* wurtzite AlN in P63mc, Mg on Al's site next to Y on Al's site, charge +1, spin 1, about C1 symmetry, nucleus: N with 3 Al at 1.90 to 1.94 Å and 1 Mg at 2.11 Å, 3.09 Å from the atom with the most spin: HSE06 a_iso(¹⁴N) 8.82 MHz, dipolar hyperfine coupling T of ¹⁴N (A∥ = A_iso + 2T) 16.2 MHz, C_Q(¹⁴N) 5.28 MHz, η_EFG 0.01, ∫(ρ↑ − ρ↓) dV over the atom's Voronoi cell 0.680 electrons, spin-up minus spin-down s occupation in the atom's PAW sphere 0.015 electrons
* amorphous Al2O3 on an amorphous InGaZnO4 substrate, O atom (bonded to 3 Al at 1.79 to 1.94 Å; 2.8 Å from the defect's centre; 4.5 Å into the amorphous Al2O3 from the interface) at an O vacancy with added N (charge -1; 2.6 Å into the amorphous Al2O3 from the interface) in a stack: HSE06 (remark: one small model of the interface; includes a wider rearrangement of the stack) ground-state intrinsic atomic orbital (IAO) charge on the oxygen atom -0.89 e
* fluorinated beta-Ga2O3(010), 11.6 F/nm², reaction Ga* + 3 F* + 3 NH3(g) → Ga vacancy + Ga(NH2)3(g) + 3 HF(g) at a top Ga atom (originally bonded to 3 F and 2 O), 1.37 nm² cell: ωB97M-V//r2SCAN+rVV10 (remark: r2SCAN+rVV10 missed its lab check on which materials etch; the surface is metastable, as it has a lower form) ΔE_rxn per atom removed (overall reaction) 6.21 eV
* bare W(110) surface, band of the W-O stretch of O bonded to C and two W (mixed with the skeletal bend at C bonded to O, Ru and three W; one mode per cell) at the reacting site after the step Ru(dmbd)(CO)3 → Ru(dmbd)(CO)2* + CO* (dmbd = 2,3-dimethylbutadiene), 1.1 nm² cell: r2SCAN+rVV10 (remark: the product may have lower forms) mean bond distance of the stretching bonds 2.237 Å, Cartesian interatomic force constant along the bond 3.5 eV/Å², relative contribution of the named vibration to the band 29 %